DFT results

ordered Ba0.5Sr0.5BiBS4 [Cm, monoclinic] was studied in PET-MAD-S 1.6 (machine-learned potential) (remark: doubtful: the cell and its end members may not have kept one structure), where its mixing energy relative to BaBiBS4 and SrBiBS4 in the C2/m structure equals 1.756 meV atom⁻¹.